First-principles data

Q: What does ωB97X-D3(BJ) give for the gas-phase reaction MoOCl4 + SiF(OSiH3)3 → Mo(OSi(OSiH3)3)Cl4F (second reactant: a molecular model of a fluoride; surface modeled: silica)?
A: The reaction entropy at 298 K and 1 bar is -183.4 J/(mol K) and the zero-point contribution to the reaction enthalpy is 4.0 kJ/mol.